DFT (r2SCAN) run on rocksalt PbSe (space group Fm-3m) finished: a-axis lattice constant = 6.178 Å, ρ = 8.062 g/cc, average nearest-neighbor distance = 3.089 Å, Pb–neighbour distance averaged over the 6 closest atoms = 3.089 Å [experiment: a = 6.117 Å (cubic), density 8.1 g/cm³ (300 K)]